Simulation summary

1. Pd7Ge (Fm-3m): r2SCAN meta-GGA CIELAB lightness L* 85, a* (CIELAB colour) 0.00, CIELAB b* (+ yellow, − blue) 9, metric chroma C*ab 9
2. CaMgBi2 (P4/nmm): r²SCAN+rVV10 CIELAB lightness L* 68, a* (CIELAB colour) -6, CIELAB b* (+ yellow, − blue) -11, metric chroma C*ab 12
3. Ti4N3 (C2/m): r2SCAN meta-GGA CIELAB lightness L* 78, a* (CIELAB colour) -1, CIELAB b* (+ yellow, − blue) 4, metric chroma C*ab 4
4. Ca2SnBi4 (I4/mmm): r²SCAN+rVV10 CIELAB lightness L* 88, a* (CIELAB colour) 0.00, CIELAB b* (+ yellow, − blue) 8, metric chroma C*ab 8
5. CaTiPt2Ga2 (P-3m1): r2SCAN meta-GGA CIELAB lightness L* 78, a* (CIELAB colour) -4, CIELAB b* (+ yellow, − blue) 0.00, metric chroma C*ab 4
6. AgAu (I4_1/amd): r2SCAN meta-GGA CIELAB lightness L* 95, a* (CIELAB colour) -10, CIELAB b* (+ yellow, − blue) 37, metric chroma C*ab 39
7. ScPd15Cu4 (P4/mmm): r2SCAN meta-GGA CIELAB lightness L* 84, a* (CIELAB colour) 1, CIELAB b* (+ yellow, − blue) 2, metric chroma C*ab 2
8. Ta4WGeB2 (I4/mcm): r2SCAN meta-GGA CIELAB lightness L* 76, a* (CIELAB colour) 1, CIELAB b* (+ yellow, − blue) 1, metric chroma C*ab 2
9. SrAcPt2 (Amm2): r2SCAN meta-GGA CIELAB lightness L* 73, a* (CIELAB colour) 0.00, CIELAB b* (+ yellow, − blue) -3, metric chroma C*ab 3
10. Mg5In6 (P-1): r2SCAN meta-GGA CIELAB lightness L* 89, a* (CIELAB colour) -1, CIELAB b* (+ yellow, − blue) -3, metric chroma C*ab 4
11. Hf12InAl3 (P4/mmm): r2SCAN meta-GGA CIELAB lightness L* 82, a* (CIELAB colour) -2, CIELAB b* (+ yellow, − blue) 5, metric chroma C*ab 5
12. YRh2B2 (Fddd): r2SCAN meta-GGA CIELAB lightness L* 71, a* (CIELAB colour) 0.00, CIELAB b* (+ yellow, − blue) -5, metric chroma C*ab 5
13. HfTe5 (Cmcm): r²SCAN+rVV10 CIELAB lightness L* 71, a* (CIELAB colour) 4, CIELAB b* (+ yellow, − blue) 9, metric chroma C*ab 9
14. HfCo4Ag (F-43m): r2SCAN meta-GGA CIELAB lightness L* 80, a* (CIELAB colour) 4, CIELAB b* (+ yellow, − blue) 4, metric chroma C*ab 6
15. Ti2Pd6Pt (C2/m): r2SCAN meta-GGA CIELAB lightness L* 84, a* (CIELAB colour) -2, CIELAB b* (+ yellow, − blue) -2, metric chroma C*ab 3
16. La4Pd12Au (Im-3m): r2SCAN meta-GGA CIELAB lightness L* 75, a* (CIELAB colour) -2, CIELAB b* (+ yellow, − blue) -3, metric chroma C*ab 3
17. TiIrSi (P-62m): r2SCAN meta-GGA CIELAB lightness L* 76, a* (CIELAB colour) 2, CIELAB b* (+ yellow, − blue) 4, metric chroma C*ab 4
18. Ba3Ta2N5F2 (I4/mmm): r2SCAN meta-GGA CIELAB lightness L* 58, a* (CIELAB colour) -6, CIELAB b* (+ yellow, − blue) 1, metric chroma C*ab 6
19. Tb5S7 (C2/m): r2SCAN meta-GGA CIELAB lightness L* 46, a* (CIELAB colour) 0.00, CIELAB b* (+ yellow, − blue) -9, metric chroma C*ab 9
20. V6CrSi (Pm-3): r2SCAN meta-GGA CIELAB lightness L* 83, a* (CIELAB colour) -2, CIELAB b* (+ yellow, − blue) 4, metric chroma C*ab 5
21. NbPtAuZn (P4mm): r2SCAN meta-GGA CIELAB lightness L* 79, a* (CIELAB colour) 1, CIELAB b* (+ yellow, − blue) 10, metric chroma C*ab 10
22. Mg4Au5In (P4/mmm): r2SCAN meta-GGA CIELAB lightness L* 94, a* (CIELAB colour) 0.00, CIELAB b* (+ yellow, − blue) 1, metric chroma C*ab 1
23. ZrNi4Au (F-43m): r2SCAN meta-GGA CIELAB lightness L* 82, a* (CIELAB colour) 1, CIELAB b* (+ yellow, − blue) 13, metric chroma C*ab 13
24. Mg3Ga6Al (Immm): r2SCAN meta-GGA CIELAB lightness L* 91, a* (CIELAB colour) 0.00, CIELAB b* (+ yellow, − blue) -2, metric chroma C*ab 2
25. Ni5AlP (P4/mmm): r2SCAN meta-GGA CIELAB lightness L* 82, a* (CIELAB colour) 0.00, CIELAB b* (+ yellow, − blue) 4, metric chroma C*ab 4
26. MgZrPt2 (Fm-3m): r2SCAN meta-GGA CIELAB lightness L* 69, a* (CIELAB colour) 10, CIELAB b* (+ yellow, − blue) 3, metric chroma C*ab 11
27. Mg2Pd9Ag (P4/mmm): r2SCAN meta-GGA CIELAB lightness L* 82, a* (CIELAB colour) 3, CIELAB b* (+ yellow, − blue) 0.00, metric chroma C*ab 3
28. CaAu5Zn (I-4m2): r2SCAN meta-GGA CIELAB lightness L* 87, a* (CIELAB colour) -2, CIELAB b* (+ yellow, − blue) 12, metric chroma C*ab 12
29. La2ScRh4Sn3 (P-4m2): r2SCAN meta-GGA CIELAB lightness L* 75, a* (CIELAB colour) -1, CIELAB b* (+ yellow, − blue) -1, metric chroma C*ab 1
30. HfZrS (P3m1): r2SCAN meta-GGA CIELAB lightness L* 76, a* (CIELAB colour) -8, CIELAB b* (+ yellow, − blue) 2, metric chroma C*ab 8
31. Pd3SnSb (Cm): r2SCAN meta-GGA CIELAB lightness L* 79, a* (CIELAB colour) 2, CIELAB b* (+ yellow, − blue) 3, metric chroma C*ab 3
32. HfTiPd4Zn2 (P4/mmm): r2SCAN meta-GGA CIELAB lightness L* 72, a* (CIELAB colour) 4, CIELAB b* (+ yellow, − blue) 4, metric chroma C*ab 6